Computed values

At the r2SCAN level, the (001) surface plane of Sc2AlN3 (C2/m, monoclinic) (5.9 Å film) shows an electron affinity of 1.44 eV.
According to PBEsol, a neutral oxygen vacancy (next to 1 Ge and 1 Ta) in NaGeTaO5 (C2/c, monoclinic) (32-atom cell) has a mean outward shift of the defect site's first shell of neighbours of -0.127 Å and a largest shift of a host atom of 0.387 Å.